First-principles data

r2SCAN molecular dynamics predicts that the recoil ejection of O from the surface of pristine amorphous Al2O3 surface (O recoil perpendicular to and away from the surface, outermost site, 2 O–Al surface bonds, cell area 1.11 nm², 0 K) (remark: not checked against measurements; a weaker kick sends it skimming sideways, and might free it in the end; a learned potential made the glass) has a threshold energy for recoil ejection of 11.0 eV and a threshold recoil energy as a multiple of the removal energy without relaxation of 1.28.
r2SCAN molecular dynamics predicts that the recoil ejection of OH from the surface of rearranged form of bare monoclinic HfO2(001), then modified (added HCl: 0.9 per nm²) (surface-normal impulse toward the vacuum on all of OH, linked to the slab by 2 O–Hf bonds, its O located 0.94 Å below the uppermost atom, 1.06 nm² cell at 0 K) (remark: not checked against measurements; may be off, as the trajectory didn't conserve energy well; the threshold for a recoil of one of its atoms alone could be quite different) has a threshold energy for recoil ejection of 7.51 eV and a threshold recoil energy as a multiple of the removal energy without relaxation of 1.19.
r2SCAN molecular dynamics predicts that the recoil ejection of S from the surface of bare zinc-blende ZnS(110) (S bonded to 4 Zn atoms of the slab and 2.05 Å lower than the highest atom, initial velocity along the outward normal, 1.22 nm² supercell, T = 0 K) (remark: not checked against measurements; it probably has to squeeze past another atom) has a threshold energy for recoil ejection of 9.94 eV and a threshold recoil energy as a multiple of the removal energy without relaxation of 1.35.
r2SCAN molecular dynamics predicts that the recoil ejection of MoO4 from the surface of monolayer of MoS2, then modified (S replaced by 2 O: 11.5 per nm²) (kick along the outward normal to the group MoO4 as a whole with ligands that it shared with its neighbours, which has 2 Mo-O and 3 O-Mo bonds to the surface and whose Mo lies 1.85 Å below the highest atom, 1.40 nm² cell at 0 K) (remark: not checked against measurements; it passes close to another atom; the threshold for a recoil of one of its atoms alone could be quite different) has a threshold kick energy for the Mo to escape as MoO3 of 23.4 eV.
r2SCAN molecular dynamics predicts that the recoil ejection of O from the surface of W(110)-(2×1)-O, 0.5 ML O in threefold hollow sites (recoil of the topmost O atom (3 O-W bonds to the surface) at 25° to the outward normal, random open azimuth, 1.13 nm² supercell at 0 K) (remark: this method missed its lab check on differences between elements' cohesive energies) has a threshold energy for recoil ejection of 7.93 eV and a threshold recoil energy as a multiple of the removal energy without relaxation of 1.07.
r2SCAN molecular dynamics predicts that the recoil ejection of H from the surface of hydroxylated β-Ga2O3(010), with 5.8 terminal OH and 5.8 bridging OH per nm² (T = 0 K, cell area A = 1.37 nm², outward recoil ⊥ surface, outermost H bound to 1 surface O) (remark: not checked against measurements) has a threshold energy for recoil ejection of 5.55 eV and a threshold recoil energy as a multiple of the removal energy without relaxation of 1.03.
r2SCAN molecular dynamics predicts that the recoil ejection of Mo from the surface of initially bare Mo(110), then modified (added H: 14.3 per nm²) (kick along the outward normal to the Mo atom, which has 10 Mo-Mo and 3 Mo-H bonds to the surface and lies 1.08 Å below the highest atom, 0.84 nm² cell at 0 K) (remark: this method missed its lab check on differences between elements' cohesive energies; it probably has to squeeze past another atom) has a threshold energy for recoil ejection of 8.36 eV and a threshold recoil energy as a multiple of the removal energy without relaxation of 1.06.
r2SCAN molecular dynamics predicts that the recoil ejection of Cl from the surface of (2×1)-reconstructed germanium (100) surface with one chlorine atom bonded to each dimer atom (1.28 nm² cell at 0 K, topmost Cl with 1 Cl-Ge bond to the surface, kick at 25° from the outward normal and a random open azimuth) (remark: this method missed its lab check on differences between elements' cohesive energies) has a threshold energy for recoil ejection of 4.47 eV and a threshold recoil energy as a multiple of the removal energy without relaxation of 1.27.
r2SCAN molecular dynamics predicts that the recoil ejection of SiF from the surface of (OH + H)/Si(100)-(2×1) (one pair per dimer, all OH on one side of the row, then OH → F at 0.8 nm⁻²) (outward momentum normal to the surface imparted to the entire SiF moiety, attached via 3 Si–Si bonds with its Si lying 2.11 Å beneath the topmost atom, 1.18 nm² simulation cell, 0 K) (remark: this method missed its lab check on differences between elements' cohesive energies; a weaker kick sends it skimming sideways, and might free it in the end; the threshold for a recoil of one of its atoms alone could be quite different) has a threshold energy for recoil ejection of 8.47 eV and a threshold recoil energy as a multiple of the removal energy without relaxation of 1.33.
r2SCAN molecular dynamics predicts that the recoil ejection of SiCl from the surface of β-Si3N4(0001) with 6.0 NH2 and 6.0 NH per nm², then modified (NH2 replaced by Cl: 0.7 per nm²) (surface-normal impulse toward the vacuum on all of SiCl, linked to the slab by 3 Si–N bonds, its Si located 2.30 Å below the uppermost atom, 1.50 nm² cell at 0 K) (remark: not checked against measurements; a weaker kick already tears the group apart; the threshold for a recoil of one of its atoms alone could be quite different) has a threshold recoil energy (at which the Si leaves as Si) of 36.4 eV.